{"compound": "diamond-cubic germanium", "system": "substitutional S atom, charge state q = 0", "method": "HSE", "remark": "rough, as its electronic state depends on the k-points; the force constants are rough", "spring constant along the S–Ge axis for each of the 4 nearest Ge atoms [eV/Å²]": 1.5}